First-principles data

According to r²SCAN+U, MnIrO4 [Cmmm] has a reflectance (λ = 450 nm) of 39 %, a reflectance (λ = 550 nm) of 38 %, a reflectance (λ = 633 nm) of 33 % and a reflectance (λ = 650 nm) of 33 %.
At the r²SCAN level, TaRh$_{6}$Sn [P4/mmm, No. 123] shows a reflectance (λ = 450 nm) of 63 %, a reflectance (λ = 550 nm) of 62 %, a reflectance (λ = 633 nm) of 59 % and a reflectance (λ = 650 nm) of 59 %.
According to r²SCAN, Y$_{2}$CSb [R-3m, No. 166] has a reflectance (λ = 450 nm) of 47 %, a reflectance (λ = 550 nm) of 50 %, a reflectance (λ = 633 nm) of 49 % and a reflectance (λ = 650 nm) of 50 %.
According to r²SCAN, Ca2Ag6Al3 [R-3c] has a reflectance (λ = 450 nm) of 53 %, a reflectance (λ = 550 nm) of 67 %, a reflectance (λ = 633 nm) of 69 % and a reflectance (λ = 650 nm) of 69 %.
At the r²SCAN level, Y2ScB6 [Pbam] shows a reflectance (λ = 450 nm) of 43 %, a reflectance (λ = 550 nm) of 43 %, a reflectance (λ = 633 nm) of 41 % and a reflectance (λ = 650 nm) of 42 %.
According to r²SCAN, MgRh$_{2}$Ge$_{2}$ [P2$_{1}$/m, No. 11] has a reflectance (λ = 450 nm) of 41 %, a reflectance (λ = 550 nm) of 43 %, a reflectance (λ = 633 nm) of 44 % and a reflectance (λ = 650 nm) of 44 %.
At the r²SCAN level, Y$_{6}$Ni$_{2}$Al [Immm, No. 71] shows a reflectance (λ = 450 nm) of 50 %, a reflectance (λ = 550 nm) of 53 %, a reflectance (λ = 633 nm) of 57 % and a reflectance (λ = 650 nm) of 57 %.
According to r²SCAN, TaV$_{3}$C$_{2}$ [Imma, No. 74] has a reflectance (λ = 450 nm) of 50 %, a reflectance (λ = 550 nm) of 52 %, a reflectance (λ = 633 nm) of 52 % and a reflectance (λ = 650 nm) of 52 %.
According to r²SCAN, Ca$_{6}$ZnIn$_{5}$ [Cmmm, No. 65] has a reflectance (λ = 450 nm) of 57 %, a reflectance (λ = 550 nm) of 56 %, a reflectance (λ = 633 nm) of 64 % and a reflectance (λ = 650 nm) of 65 %.
At the r²SCAN level, Y$_{3}$Pt$_{4}$Ge$_{4}$ [Immm, No. 71] shows a reflectance (λ = 450 nm) of 46 %, a reflectance (λ = 550 nm) of 48 %, a reflectance (λ = 633 nm) of 49 % and a reflectance (λ = 650 nm) of 48 %.
According to r²SCAN, Y$_{6}$Ge$_{2}$PSe$_{3}$ [C2/m, No. 12] has a reflectance (λ = 450 nm) of 31 %, a reflectance (λ = 550 nm) of 32 %, a reflectance (λ = 633 nm) of 35 % and a reflectance (λ = 650 nm) of 35 %.
According to r²SCAN, SrIr$_{2}$Al$_{2}$ [I4/mmm, No. 139] has a reflectance (λ = 450 nm) of 58 %, a reflectance (λ = 550 nm) of 60 %, a reflectance (λ = 633 nm) of 57 % and a reflectance (λ = 650 nm) of 55 %.
According to r²SCAN, Zr2NiRu [P4/mmm] has a reflectance (λ = 450 nm) of 43 %, a reflectance (λ = 550 nm) of 50 %, a reflectance (λ = 633 nm) of 50 % and a reflectance (λ = 650 nm) of 51 %.
At the r²SCAN level, HfPd$_{2}$Al$_{5}$ [I4/mmm, No. 139] shows a reflectance (λ = 450 nm) of 55 %, a reflectance (λ = 550 nm) of 56 %, a reflectance (λ = 633 nm) of 56 % and a reflectance (λ = 650 nm) of 56 %.
According to r²SCAN, Pd$_{8}$Ga$_{2}$Te [C2/m, No. 12] has a reflectance (λ = 450 nm) of 49 %, a reflectance (λ = 550 nm) of 54 %, a reflectance (λ = 633 nm) of 56 % and a reflectance (λ = 650 nm) of 56 %.
According to r²SCAN, ScCo$_{6}$Ge$_{4}$Si$_{2}$ [P6/mmm, No. 191] has a reflectance (λ = 450 nm) of 50 %, a reflectance (λ = 550 nm) of 38 %, a reflectance (λ = 633 nm) of 35 % and a reflectance (λ = 650 nm) of 37 %.